Calculated properties

According to HSE06 (partly with r2SCAN force constants) + T-matrix, a Cr interstitial defect in zinc-blende GaAs [F-43m] (net charge: +1, number of unpaired electrons: 5) (remark: not checked against measurements; the defect's scattering is probably a little low; a charged defect's resonance can depend on the cell's size; leaves out scattering by the defect's spin or reorientation) has a lowest resonant phonon-scattering frequency (sharp or broad, from the scattering phase shifts) of 3.6 THz.
According to HSE06 (partly with r2SCAN force constants) + T-matrix, a vacancy on Al's site in zinc-blende AlP [F-43m] (charge -3) (remark: not checked against measurements; the defect's scattering is probably a little low; a charged defect's resonance can depend on the cell's size; the change in the bonds probably reaches beyond the atoms calculated; a lower structure may have been missed; this charge state may not be the stable one) has a lowest resonant phonon-scattering frequency (sharp or broad, from the scattering phase shifts) of 4.7 THz.